DFT results

amorphous ternary oxide containing gallium and zinc in a mole ratio of 5 to 1, O atom (bonded to 3 Ga at 1.83 to 1.90 Å), melt-quench model no. 8, without defects by HSE06 on r2SCAN geometries (remark: such values missed their lab check; a learned potential made the glass) -> ¹⁷O NMR quadrupolar coupling parameter C_Q 4.55 MHz
polar orthorhombic (Pca21) HfO2 with Al on 12.5% of the cation sites and Mo on 6.25% of the cation sites, stress-free, one quasi-random Hf26Al4Mo2O64 cell, single domain, axis 1 the long one and 3 along the polarization as counted from fluorite by DFT-LDA (remark: not checked against measurements) -> clamped-film piezoelectric coefficient d33,f along c -5.81 pm/V